Task: estimate the AM05 result for LaSbAs (P$\bar{6}$m2).
Answer: volume 27 Å³ per atom

Q: What does DFT (r2SCAN) give for La3YBi4 (Cmmm) (+4.5% shear strain between [100] and [001]) (remark: without LO-TO splitting)?
A: The highest zone-center phonon frequency is 152 cm⁻¹.

Task: estimate the PET-OMAD-S (machine-learned potential) result for SrPdSb (Cmcm).
Answer: volume 27 Å³ per atom

Q: What does DFT (PBEsol) give for CaPdGa$_{2}$Ge (I4mm)?
A: The lowest optical phonon at the zone centre (negative if imaginary) is 94.24 cm⁻¹.

Q: What does WC give for ZrTi$_{2}$Si$_{6}$ (C222)?
A: The calculated band gap is 0.0 eV.

Task: estimate the rVV10 result for Ti$_{5}$S$_{2}$Se$_{6}$Te$_{2}$ (P3m1) (+2% biaxial strain in the (0001) plane).
Answer: lowest optical phonon at the zone centre (negative if imaginary) 15.37 cm⁻¹

Task: estimate the M06-SX result for Cd$_{3}$SSe$_{2}$ (P3m1).
Answer: calculated smallest direct gap 1.629 eV

Q: What does hybrid DFT (HSE06) give for LiTiPtGa (F-43m)?
A: The calculated band gap is 1.8 eV.

Task: estimate the r2SCAN+D4 result for Lu2O2Te (P-3m1) (-1% biaxial strain in the (10-10) plane).
Answer: energy relative to the unstrained cell 2.504 meV/atom and mean in-plane stress, positive in tension -2.297 GPa

Q: What does MACE-MPA-0 (machine-learned potential) give for TaRhCu$_{2}$ (I$\bar{4}$m2)?
A: The bulk modulus is 206 GPa.

Task: estimate the DFT (r2SCAN) result for Na2HfCl2Br4 (C2/m) (on the lattice of In2HfCl2Br4).
Answer: calculated smallest direct gap 3.674 eV

Q: What does r2SCAN+SOC give for Sc$_{6}$OsRu$_{3}$Au$_{2}$ (I4mm)?
A: The density of states within about 0.4 eV of the Fermi level is 0.392 states/eV per atom and the energy of mixing from Sc3Ru2Au and Sc3Os2Au in the P4/mmm structure is -1.474 meV/atom.

Q: What does PET-MAD-S 1.6 (machine-learned potential) give for K3AgZn2Se4 (Cm)?
A: The volume is 27 Å³ per atom.

Task: estimate the hybrid DFT (HSE06) result for ZnSbO$_{2}$I (P2$_{1}$/m) (remark: doubtful: it relaxed to a cell whose proportions differ from the given one's by over 8%).
Answer: lowest optical phonon at the zone centre (negative if imaginary) 21.47 cm⁻¹

Task: estimate the DFT (r2SCAN) result for HfAuAl (F$\bar{4}$3m) (-0.5% biaxial strain in the (001) plane).
Answer: volume 20 Å³ per atom

Task: estimate the DFT (PBEsol) result for PbMg3TeSSe2 (Cm).
Answer: lowest optical phonon at the zone centre (negative if imaginary) 52.67 cm⁻¹, mean electronic relative permittivity 6.494 and long-wavelength refractive index (mean over directions) 2.548